At the r2SCAN+rVV10 level, PbPa2Se6 (P-31m, No. 162) shows a nearest-neighbour bond length d(Pa–Se) of 2.77 Å and a nearest-neighbour bond length d(Pb–Se) of 3.05 Å.

According to r2SCAN, RhCu2Zn3 (Cmmm, No. 65) has a nearest-neighbour bond length d(Cu–Zn) of 2.53 Å and a nearest-neighbour bond length d(Rh–Zn) of 2.54 Å.

According to r2SCAN+rVV10, W3MoTe6Se2 (P-6m2) has a nearest-neighbour bond length d(Mo–Se) of 2.57 Å and a nearest-neighbour bond length d(W–Te) of 2.71 Å.

At the r2SCAN+U level, NaCo2InF8 (Cmmm, No. 65) shows a nearest-neighbour bond length d(Co–F) of 2.02 Å, a nearest-neighbour bond length d(In–F) of 2.07 Å and a nearest-neighbour bond length d(Na–F) of 2.19 Å.

According to r2SCAN, Ni5Pt6Ge (Immm, No. 71) has a nearest-neighbour bond length d(Ni–Pt) of 2.58 Å and a nearest-neighbour bond length d(Pt–Ge) of 2.62 Å.

At the r2SCAN level, Ta5Cu4Si4 (I4/m, No. 87) shows a nearest-neighbour bond length d(Cu–Si) of 2.32 Å and a nearest-neighbour bond length d(Ta–Si) of 2.59 Å.

According to r2SCAN+rVV10, TmMgInBr6 (P-31c, No. 163) has a nearest-neighbour bond length d(Mg–Br) of 2.68 Å, a nearest-neighbour bond length d(Tm–Br) of 2.75 Å and a nearest-neighbour bond length d(In–Br) of 3.23 Å.

At the r2SCAN+rVV10 level, KCaRuCl6 (P-31c, No. 163) shows a nearest-neighbour bond length d(Ru–Cl) of 2.38 Å, a nearest-neighbour bond length d(Ca–Cl) of 2.72 Å and a nearest-neighbour bond length d(K–Cl) of 3.06 Å.

According to r2SCAN, Zr5Ru4Zn (P4/mmm, No. 123) has a nearest-neighbour bond length d(Zr–Ru) of 2.82 Å and a nearest-neighbour bond length d(Zr–Zn) of 2.87 Å.

At the r2SCAN+rVV10 level, BaTbAgTe3 (Cmcm, No. 63) shows a nearest-neighbour bond length d(Ag–Te) of 2.78 Å, a nearest-neighbour bond length d(Tb–Te) of 3.10 Å and a nearest-neighbour bond length d(Ba–Te) of 3.46 Å.

At the r2SCAN level, ScHfFeCu (P4mm, No. 99) shows a nearest-neighbour bond length d(Hf–Fe) of 2.66 Å, a nearest-neighbour bond length d(Sc–Fe) of 2.79 Å and a nearest-neighbour bond length d(Hf–Cu) of 2.80 Å.

According to r2SCAN+rVV10, K2Mg3GeAs4 (C222, No. 21) has a nearest-neighbour bond length d(Ge–As) of 2.51 Å, a nearest-neighbour bond length d(Mg–As) of 2.63 Å and a nearest-neighbour bond length d(K–As) of 3.50 Å.

At the r2SCAN level, Y2NiRh3Ge4 (P-4m2, No. 115) shows a nearest-neighbour bond length d(Ni–Ge) of 2.41 Å, a nearest-neighbour bond length d(Rh–Ge) of 2.41 Å and a nearest-neighbour bond length d(Y–Ge) of 3.15 Å.

According to r2SCAN, CaMg2Ga6 (Immm, No. 71) has a shortest Ga–Ga bond length of 2.52 Å, a nearest-neighbour bond length d(Mg–Ga) of 2.68 Å and a nearest-neighbour bond length d(Ca–Ga) of 3.11 Å.

At the r2SCAN level, Y(SeO3)2 (P2_1/c, No. 14) shows a nearest-neighbour bond length d(Se–O) of 1.66 Å and a nearest-neighbour bond length d(Y–O) of 2.30 Å.

According to r2SCAN, Y3Pd3Cu2 (Cmcm) has a nearest-neighbour bond length d(Pd–Cu) of 2.51 Å, a nearest-neighbour bond length d(Y–Pd) of 2.87 Å and a nearest-neighbour bond length d(Y–Cu) of 2.91 Å.